{"formula": "MgZn2O3", "sg": "Cm", "xc": "PBEsol", "remark": "doubtful: it includes the strain energy of another functional's geometry", "E − E(Cmc21 order, 33% unlike pairs) [meV/atom]": -1.316}